DFT results

| formula | case | method | remark | ¹⁷O quadrupole coupling constant (C_Q) [MHz] | EFG asymmetry parameter η |
|---|---|---|---|---|---|
| a-InGaZnO$_{4}$ (cooling rate 270 K/ps) | O atom (bonded to 1 In, 1 Ga and 1 Zn; 2.50 Å from the defect) at interstitial H (charge -1; as H on metal; nearest metals Ga at 1.7 Å, In at 2.3 Å, Ga at 2.5 Å, Ga at 2.6 Å and Zn at 3.1 Å) | DFT-r2SCAN | such values missed their lab check; a learned potential made the glass; usually not the lowest form at this charge | 5.64 | 0.16 |